Relaxed structures from a DFT study of an adatom of As on free-standing monolayer 2H-MoS2

They can include metastable forms and reference structures, such as a clean host or a free molecule. Learned potentials proposed many of the starting structures, and made any amorphous part.

A slab (AsMo36S72, net moment 1 μB), relaxed in HSE06:
109
Lattice="18.902 0 0 -9.451 16.3696 0 0 0 19" pbc="T T F"
S 0.004 1.839 6.848
S 3.152 1.82 6.85
S 6.303 1.817 6.844
S 9.453 1.817 6.844
S 4.727 4.548 6.842
S 7.878 4.546 6.842
S 11.029 4.546 6.844
S 14.178 4.55 6.848
S 1.577 4.553 6.847
S -3.15 7.276 6.849
S -0.001 7.277 6.847
S 3.149 7.276 6.844
S 6.301 7.274 6.842
S 9.453 7.274 6.844
S 12.604 7.276 6.847
S -1.577 10.005 6.849
S 1.573 10.005 6.847
S 4.721 9.999 6.847
S 7.876 10.002 6.85
S 11.03 10.002 6.85
S 0 12.732 6.85
S 6.285 12.719 6.849
S -4.722 15.458 6.85
S -1.574 15.458 6.847
S 1.574 15.458 6.848
S 12.605 1.817 6.852
S 15.75 1.822 6.853
S -1.575 4.545 6.856
S -4.727 10.007 6.851
S -6.308 12.737 6.862
S -3.153 12.732 6.851
S 3.152 12.733 6.856
S 9.459 12.728 6.862
S -7.87 15.456 6.863
S 4.724 15.461 6.854
S 7.877 15.459 6.934
Mo 0.037 0.05 8.418
Mo 3.162 0.002 8.399
Mo 6.304 0 8.395
Mo 9.451 -0.001 8.395
Mo 15.715 0.024 8.415
Mo -1.566 2.728 8.407
Mo 1.58 2.739 8.399
Mo 4.73 2.731 8.392
Mo 7.878 2.728 8.39
Mo 11.026 2.729 8.393
Mo 14.178 2.737 8.399
Mo -3.152 5.46 8.399
Mo 0.002 5.462 8.397
Mo 3.153 5.46 8.392
Mo 6.302 5.456 8.389
Mo 9.453 5.455 8.39
Mo 12.602 5.457 8.394
Mo -4.725 8.186 8.397
Mo -1.575 8.186 8.396
Mo 1.574 8.186 8.394
Mo 4.724 8.181 8.392
Mo 7.876 8.179 8.392
Mo 11.028 8.182 8.394
Mo -6.3 10.912 8.402
Mo -3.151 10.914 8.399
Mo -0.001 10.913 8.397
Mo 3.147 10.909 8.397
Mo 6.294 10.903 8.399
Mo 9.455 10.902 8.399
Mo -7.876 13.642 8.417
Mo -4.724 13.642 8.403
Mo -1.576 13.641 8.397
Mo 1.572 13.641 8.399
Mo 4.73 13.634 8.408
Mo 7.854 13.583 8.419
Mo 3.144 16.365 8.4
S 3.161 1.826 9.943
S 6.305 1.821 9.94
S 9.451 1.82 9.94
S 12.597 1.822 9.944
S 4.729 4.549 9.939
S 7.877 4.546 9.937
S 11.025 4.547 9.94
S -1.573 4.554 9.947
S 1.581 4.558 9.944
S 14.174 4.554 9.947
S -3.15 7.278 9.945
S 0.001 7.279 9.944
S 3.151 7.275 9.941
S 6.301 7.271 9.939
S 9.451 7.271 9.94
S 12.602 7.274 9.943
S -4.724 10.002 9.947
S -1.575 10.004 9.945
S 1.573 10.002 9.945
S 4.719 9.993 9.945
S 7.875 9.99 9.944
S 11.029 9.994 9.948
S -3.148 12.732 9.948
S -0.002 12.731 9.946
S 3.145 12.727 9.948
S -4.716 15.463 9.948
S -1.574 15.461 9.943
S 1.568 15.459 9.947
S 15.745 1.837 9.957
S 0.015 1.85 9.968
S -6.296 12.729 9.955
S 6.282 12.702 9.969
S 9.454 12.701 9.962
S -7.849 15.474 9.962
S 4.708 15.459 9.956
As 7.937 15.421 10.106
S 7.883 15.456 12.158

A slab (AsMo36S72, charge +1, net moment 2 μB), relaxed in rev-vdW-DF2:
109
Lattice="19.0201 0 0 -9.5101 16.4719 0 0 0 19" pbc="T T F"
S 0.007 1.835 6.841
S 3.173 1.832 6.84
S 6.341 1.832 6.834
S 9.509 1.832 6.834
S 12.677 1.832 6.84
S 15.843 1.835 6.841
S -1.585 4.571 6.842
S 1.588 4.576 6.838
S 4.757 4.576 6.834
S 7.925 4.576 6.832
S 11.093 4.576 6.834
S 14.262 4.576 6.838
S -3.171 7.319 6.836
S 0.001 7.319 6.836
S 3.171 7.32 6.835
S 6.341 7.319 6.834
S 9.509 7.319 6.834
S 12.679 7.32 6.835
S -4.757 10.067 6.836
S -1.585 10.066 6.835
S 1.587 10.067 6.836
S 4.756 10.063 6.838
S 7.925 10.063 6.84
S 11.094 10.063 6.838
S -6.344 12.814 6.842
S -3.171 12.813 6.836
S 0.001 12.813 6.836
S 3.174 12.814 6.842
S 6.34 12.803 6.841
S 9.511 12.803 6.841
S -7.918 15.56 6.841
S -4.753 15.559 6.838
S -1.585 15.558 6.835
S 1.583 15.559 6.838
S 4.747 15.561 6.841
S 7.925 15.557 6.878
Mo 0.034 0.019 8.416
Mo 3.178 0.002 8.411
Mo 6.342 0.003 8.404
Mo 9.508 0.003 8.404
Mo 12.672 0.002 8.411
Mo 15.816 0.019 8.416
Mo 4.759 2.748 8.405
Mo 7.925 2.747 8.402
Mo 11.091 2.748 8.405
Mo 17.435 2.74 8.413
Mo 1.591 2.751 8.411
Mo 14.259 2.751 8.411
Mo 0.002 5.49 8.407
Mo 3.173 5.491 8.404
Mo 6.341 5.49 8.402
Mo 9.509 5.49 8.402
Mo 12.677 5.491 8.404
Mo 15.848 5.49 8.407
Mo -4.756 8.235 8.404
Mo -1.585 8.235 8.403
Mo 1.586 8.235 8.404
Mo 4.756 8.233 8.404
Mo 7.925 8.231 8.405
Mo 11.094 8.233 8.404
Mo -3.171 10.982 8.404
Mo 0.001 10.982 8.403
Mo 3.172 10.98 8.406
Mo 6.338 10.973 8.411
Mo 9.512 10.973 8.411
Mo 12.678 10.98 8.407
Mo -4.755 13.729 8.407
Mo -1.585 13.728 8.404
Mo 1.585 13.729 8.406
Mo 4.759 13.729 8.413
Mo 7.925 13.688 8.416
Mo 11.091 13.729 8.413
S 7.925 15.557 9.924
S 0.011 1.847 9.985
S 3.181 1.836 9.978
S 6.344 1.833 9.973
S 9.506 1.833 9.973
S 12.669 1.836 9.978
S 15.839 1.847 9.985
S -1.585 4.578 9.976
S 1.591 4.583 9.976
S 4.759 4.578 9.973
S 7.925 4.576 9.971
S 11.091 4.578 9.973
S 14.259 4.583 9.976
S -3.17 7.322 9.973
S 0 7.322 9.973
S 3.171 7.32 9.972
S 6.34 7.317 9.973
S 9.51 7.316 9.973
S 12.679 7.32 9.973
S -4.754 10.065 9.973
S -1.585 10.066 9.971
S 1.584 10.065 9.972
S 4.751 10.057 9.976
S 7.925 10.054 9.978
S 11.099 10.057 9.976
S -6.338 12.81 9.976
S -3.169 12.811 9.973
S -0.001 12.811 9.972
S 3.168 12.81 9.975
S 6.331 12.793 9.984
S 9.519 12.793 9.985
S -7.905 15.558 9.985
S -4.745 15.558 9.976
S -1.585 15.558 9.973
S 1.575 15.558 9.976
S 4.734 15.558 9.984
As 7.923 15.556 12.168

A slab (AsMo36S72, net moment 1 μB), relaxed in rev-vdW-DF2:
109
Lattice="19.0201 0 0 -9.5101 16.4719 0 0 0 19" pbc="T T F"
S 15.848 1.845 6.85
S 9.523 12.802 6.846
S 0.004 1.837 6.862
S 3.17 1.83 6.87
S 6.34 1.83 6.869
S 9.509 1.83 6.867
S 12.68 1.831 6.865
S -1.584 4.576 6.871
S 1.585 4.579 6.869
S 4.755 4.576 6.868
S 7.925 4.575 6.867
S 11.095 4.576 6.867
S 14.265 4.58 6.867
S -3.169 7.322 6.871
S -0.001 7.321 6.872
S 3.168 7.321 6.87
S 6.339 7.32 6.866
S 9.511 7.32 6.866
S 12.682 7.321 6.869
S -4.754 10.067 6.871
S -1.585 10.066 6.873
S 1.583 10.066 6.871
S 4.751 10.063 6.866
S 7.925 10.065 6.863
S 11.099 10.064 6.866
S -6.339 12.813 6.871
S -3.17 12.811 6.872
S -0.001 12.811 6.872
S 3.168 12.811 6.869
S 6.328 12.801 6.851
S -7.918 15.557 6.862
S -4.752 15.556 6.87
S -1.586 15.555 6.871
S 1.581 15.555 6.867
S 4.742 15.554 6.855
S 7.93 15.561 6.879
Mo 0.022 0.015 8.435
Mo 6.341 0 8.438
Mo 9.509 0.001 8.437
Mo 12.677 -0.001 8.432
Mo 15.827 0.025 8.412
Mo 1.583 2.75 8.436
Mo 4.756 2.746 8.436
Mo 7.925 2.746 8.435
Mo 11.095 2.746 8.434
Mo 14.268 2.748 8.432
Mo 17.433 2.74 8.434
Mo -3.171 5.491 8.438
Mo 0.001 5.491 8.439
Mo 3.171 5.491 8.437
Mo 6.34 5.491 8.435
Mo 9.51 5.491 8.434
Mo 12.679 5.491 8.436
Mo -4.755 8.236 8.438
Mo -1.585 8.236 8.44
Mo 1.585 8.236 8.44
Mo 4.755 8.235 8.436
Mo 7.925 8.235 8.432
Mo 11.095 8.235 8.435
Mo -6.34 10.981 8.437
Mo -3.17 10.981 8.44
Mo 0 10.981 8.44
Mo 3.17 10.981 8.437
Mo 6.338 10.979 8.43
Mo 9.513 10.983 8.429
Mo -4.755 13.728 8.439
Mo -1.585 13.726 8.44
Mo 1.584 13.727 8.438
Mo 4.76 13.729 8.429
Mo 7.933 13.692 8.405
Mo 11.089 13.727 8.433
Mo -6.337 16.468 8.436
S 0.003 1.835 10.008
S 3.171 1.831 10.003
S 6.341 1.832 10.004
S 9.511 1.832 10.003
S 12.68 1.831 10
S 15.848 1.824 10.002
S -1.587 4.57 10.005
S 1.587 4.578 10.007
S 4.756 4.576 10.004
S 7.926 4.576 10.003
S 11.095 4.576 10.003
S 14.264 4.575 10.003
S -3.171 7.32 10.007
S 0 7.32 10.008
S 3.172 7.321 10.006
S 6.342 7.321 10.002
S 9.509 7.321 10.002
S 12.679 7.321 10.004
S -4.757 10.066 10.006
S -1.585 10.066 10.008
S 1.586 10.067 10.007
S 4.757 10.066 10.003
S 7.925 10.067 9.998
S 11.093 10.067 10.002
S -6.346 12.813 10.003
S -3.171 12.812 10.008
S 0.001 12.812 10.008
S 3.176 12.815 10.002
S 6.349 12.81 9.995
S 9.501 12.813 9.999
S -7.92 15.557 10.007
S -4.753 15.557 10.007
S -1.584 15.558 10.006
S 1.585 15.558 10.004
S 4.757 15.564 9.997
S 7.918 15.551 9.981
As 7.996 15.599 12.154

A slab (AsMo36S72, charge -1), relaxed in rev-vdW-DF2:
109
Lattice="19.0201 0 0 -9.5101 16.4719 0 0 0 19" pbc="T T F"
S 3.167 1.829 6.886
S 6.34 1.828 6.891
S 9.51 1.828 6.891
S 12.684 1.828 6.886
S 0.001 1.851 6.858
S 15.85 1.851 6.858
S -1.585 4.58 6.892
S 1.583 4.582 6.89
S 4.753 4.577 6.891
S 7.925 4.576 6.892
S 11.097 4.577 6.891
S 14.267 4.582 6.889
S -3.169 7.324 6.899
S -0.002 7.324 6.899
S 3.166 7.323 6.897
S 6.338 7.322 6.891
S 9.512 7.322 6.891
S 12.683 7.323 6.896
S -4.751 10.066 6.899
S -1.585 10.066 6.902
S 1.581 10.066 6.899
S 4.748 10.065 6.89
S 7.925 10.07 6.886
S 11.101 10.064 6.89
S -6.336 12.809 6.892
S -3.168 12.808 6.899
S -0.001 12.809 6.899
S 3.167 12.81 6.892
S 6.323 12.801 6.858
S 9.528 12.8 6.859
S -7.906 15.547 6.858
S 4.737 15.548 6.858
S -4.75 15.552 6.89
S -1.585 15.553 6.896
S 1.581 15.552 6.889
S 7.925 15.557 6.878
Mo 0.029 0.017 8.41
Mo 15.822 0.017 8.41
Mo 1.577 2.746 8.448
Mo 14.274 2.747 8.448
Mo 17.436 2.734 8.445
Mo 6.334 10.989 8.448
Mo 9.515 10.988 8.448
Mo 4.765 13.733 8.445
Mo 7.925 13.694 8.41
Mo 11.086 13.732 8.445
Mo -6.343 16.464 8.448
Mo 3.174 16.463 8.448
Mo 6.339 -0.001 8.46
Mo 9.511 -0.001 8.46
Mo 4.753 2.744 8.455
Mo 7.925 2.744 8.458
Mo 11.097 2.744 8.455
Mo -3.17 5.492 8.462
Mo 0 5.492 8.462
Mo 3.168 5.49 8.46
Mo 6.339 5.492 8.458
Mo 9.511 5.491 8.458
Mo 12.682 5.491 8.46
Mo -4.754 8.237 8.467
Mo -1.585 8.236 8.469
Mo 1.583 8.237 8.467
Mo 4.754 8.238 8.46
Mo 7.925 8.239 8.455
Mo 11.096 8.238 8.46
Mo -6.339 10.98 8.462
Mo -3.17 10.981 8.469
Mo 0 10.981 8.469
Mo 3.169 10.981 8.462
Mo -4.754 13.726 8.462
Mo -1.585 13.725 8.467
Mo 1.584 13.727 8.462
S -0.003 1.807 10.015
S 3.162 1.825 10.017
S 6.337 1.831 10.025
S 9.513 1.83 10.025
S 12.689 1.825 10.016
S 15.854 1.807 10.015
S -1.585 4.56 10.022
S 1.582 4.569 10.026
S 4.753 4.573 10.025
S 7.925 4.576 10.025
S 11.097 4.573 10.025
S 14.268 4.568 10.026
S -3.17 7.318 10.035
S -0.001 7.318 10.035
S 3.171 7.32 10.03
S 6.341 7.324 10.025
S 9.508 7.324 10.025
S 12.678 7.32 10.03
S -4.757 10.068 10.035
S -1.585 10.066 10.037
S 1.588 10.068 10.035
S 4.76 10.073 10.026
S 7.925 10.076 10.017
S 11.09 10.072 10.026
S -6.353 12.819 10.023
S -3.172 12.813 10.035
S 0.003 12.813 10.035
S 3.184 12.82 10.023
S 6.359 12.827 10.016
S 9.491 12.826 10.015
S -7.947 15.566 10.015
S -4.762 15.558 10.026
S -1.585 15.559 10.03
S 1.593 15.558 10.026
S 4.778 15.566 10.015
S 7.925 15.557 10.033
As 7.925 15.556 12.142
